- orthorhombic GeSe, sodium in an interstitial position: DD-RSH-CAM (remark: this charge state isn't settled) distance from the Na atom to its nearest neighbour, Se (charge +1) 2.62 Å, distance from the Na atom to its nearest neighbour, Se (charge -1) 2.64 Å
- orthorhombic Sb2Se3 [Pnma], Na on Sb's site, on the 4c site with 6 Se neighbours at a mean 2.95 Å: HSE06 distance from the Na atom to its nearest neighbour, Se (charge 0) 2.90 Å, displacement of the Na atom from the lattice site (charge 0) 0.59 Å, distance from the Na atom to its nearest neighbour, Se (charge -2) 2.88 Å, displacement of the Na atom from the lattice site (charge -2) 0.23 Å
- orthorhombic GeAsSe [#52], sodium in an interstitial position: r2SCAN+rVV10 (remark: this charge state isn't settled) distance from the Na atom to its nearest neighbour, Se (charge -1) 2.72 Å
- 2H-WSe2 [P63/mmc], interstitial Na: HSE06 distance from the Na atom to its nearest neighbour, Se (charge +1) 2.65 Å
- monoclinic As2Se3, sodium on the arsenic site, 4e Wyckoff site, 3 Se neighbours, mean distance 2.42 Å: r2SCAN+rVV10 distance from the Na atom to its nearest neighbour, Se (charge +2) 2.86 Å, displacement of the Na atom from the lattice site (charge +2) 1.49 Å, distance from the Na atom to its nearest neighbour, Se (charge +1) 2.92 Å, displacement of the Na atom from the lattice site (charge +1) 1.32 Å, distance from the Na atom to its nearest neighbour, Se (charge 0) 2.99 Å, displacement of the Na atom from the lattice site (charge 0) 1.21 Å
- γ-InSe [R3m], interstitial Na: DD-RSH-CAM distance from the Na atom to its nearest neighbour, Se (charge +1) 2.83 Å